Crystal  Functional  Remark  Result
a single N adatom on bare NiSi(010), in the setting Pnma, whose b is the shortest axis  transition-state theory on rev-vdW-DF2 with r2SCAN+rVV10's prefactor  the same calculation in r2SCAN+rVV10 missed its lab check on barriers; probably depends on the cell's size; the thin slab distorts; the surface is metastable, as it has a lower form  rate constant k_hop(25 °C) per path, second easiest direction 2.2e-23 s⁻¹; rate constant k_hop(100 °C) per path, second easiest direction 3.4e-16 s⁻¹; rate constant k_hop(250 °C) per path, second easiest direction 5.3e-08 s⁻¹; rate constant k_hop(400 °C) per path, second easiest direction 0.0019 s⁻¹
Ru/Rh(2 ML)/Cu(111) (single adatom, pseudomorphic film)  transition-state theory on RPBE  not checked against measurements; the adatom is metastable, as it's lower once it enters or rearranges the surface; the adatom is partly embedded, or the surface buckles under it; probably depends on the cell's size; functionals disagree on its spin; the added element's arrangement is assumed; the prefactor is assumed, and may be tenfold off  rate constant k_hop(25 °C) per path, second easiest direction 7.9e+10 s⁻¹; rate constant k_hop(100 °C) per path, second easiest direction 2.4e+11 s⁻¹